First-principles data

When rhombohedral PdNi$_2$Ge$_4$ [R$\bar{3}$m] is calculated with PET-OMat-S (machine-learned potential) (remark: without LO-TO splitting), the highest optical phonon frequency at Γ is 250 cm⁻¹.
We ran DFT-PBEsol on In2S [Fmm2] and found that its calculated E$_{gap}$ is 0.0 eV.
When BaAl2HfO6 [P21/c] (at 2.5 GPa) is calculated with DFT-r2SCAN, the mean atomic volume is 13 Å^3/atom.
We ran PET-MAD-S 1.6 (machine-learned potential) on tetragonal ditantalum silicide (Ta$_2$Si) [I4/mcm] (uniaxial strain ∥ [100]: +1.6%, transverse dimensions constant) and found that its elastic strain energy is 4.015 meV/atom and its uniaxial stress (tension positive) is 5.032 GPa.
When orthorhombic MnGaNO [Pca2$_1$] is calculated with AK13 (remark: not the ground state), the highest spin magnetic moment among all atomic sites is 4.540 μ_B and the median optical transition energy E$_{med}$ is 7.864 eV.
When monoclinic Y$_5$O$_7$ [C2/m] (uniaxial strain ∥ [010]: +4.5%, transverse dimensions constant) is calculated with DFT-PBEsol, the electronic DOS in a window of about ±0.4 eV centered on the Fermi energy is 0.169 states/eV per atom, the elastic strain energy is 22.58 meV/atom and the uniaxial stress (tension positive) is 11.43 GPa.
We ran r2SCAN+rVV10 on orthorhombic Mg$_2$Sn$_2$Se$_3$Te [Amm2] and found that its formation energy from the elements is -0.7 eV atom⁻¹.
When orthorhombic MnAl$_6$ [Cmcm] is calculated with vdW-DF-cx, the electronic DOS in a window of about ±0.4 eV centered on the Fermi energy is 0.331 states/eV per atom.
When MgLa3O [Pm-3m] is calculated with MACE-MPA-0 (machine-learned potential), the mean atomic volume is 27 Å^3/atom.
When tetragonal Ag$_2$AlGaS$_4$ [I$\bar{4}$] is calculated with DFT-r2SCAN, the mean atomic volume is 21 Å^3/atom.
When hexagonal Ti$_2$PtCuAl$_2$ [P$\bar{6}$m2] is calculated with r2SCAN+SOC, the electronic DOS in a window of about ±0.2 eV centered on the Fermi energy is 0.811 states/eV per atom.
When Cs2La2SSe3 [P3m1] is calculated with DFT-r2SCAN (remark: without LO-TO splitting), the highest optical phonon frequency at Γ is 232 cm⁻¹.
We ran DFT-r2SCAN on Sc2Fe2CoAl [C2/m] (-1% biaxial strain in the (100) plane) and found that its electronic DOS in a window of about ±0.2 eV centered on the Fermi energy is 0.599 states/eV per atom, its spin polarisation near the Fermi level is -4.61 % and its highest spin magnetic moment among all atomic sites is 2.186 μ_B.
When trigonal ordered SnTe$_{0.25}$S$_{1.75}$ [P3m1] ((0001) plane strained biaxially by +1.5%) is calculated with rVV10 (remark: doubtful), the conduction-band effective mass is 0.11 mₑ.
When monoclinic Sr$_2$Mo$_2$CP$_2$ [C2/m] ((100) plane strained biaxially by +2%) is calculated with DFT-r2SCAN, the longest Sr bond length in the first coordination shell is 2.871 Å and the out-of-plane strain ε$_⊥$ for the (100) orientation is -1.619 %.
We ran DFT-PBEsol on C15 PuRh$_2$ and found that its electronic DOS in a window of about ±0.2 eV centered on the Fermi energy is 2.466 states/eV per atom, its spin polarisation near the Fermi level is 81.51 % and its highest spin magnetic moment among all atomic sites is 4.778 μ_B.